Computed values

r²SCAN gives an YHf4Ru5(110) slab (space group P4/mmm, tetragonal) (9.1 Å thick film) a density of states within about 0.2 eV of the Fermi energy of 0.707 states/eV per atom. LDA predicts that Rb2MgFeH6 (space group P-3m1) has a modulus of rigidity (Hill average) of 14.64 GPa, a VRH Young's modulus of 36.69 GPa, an elastic stiffness constant C11 of 42.72 GPa, an elastic stiffness constant C12 of 16.48 GPa, an elastic stiffness constant C13 of -1.76 GPa and an elastic stiffness constant C33 of 123.8 GPa.